{"compound": "InP", "space_group": "F-43m", "system": "O on P's site at the P core of the 90° Shockley partial, Burgers vector 1/6⟨112⟩, line along ⟨110⟩, glide plane (111), core structure: glide set, with the double-period reconstruction, one defect per 16.7 Å of line", "method": "r²SCAN", "shortest bond length of O at the dislocation core in the -1 charge state [Å]": 2.11, "Loewdin partial charge of the oxygen atom at the dislocation core, for overall defect charge -1 [e]": -0.77, "distance of the lowest-energy site from the dislocation core centre, charge state -1 [Å]": 0.3, "excess Voronoi volume of its most stable site in the clean dislocation core, for charge state -1 [%]": -5.8}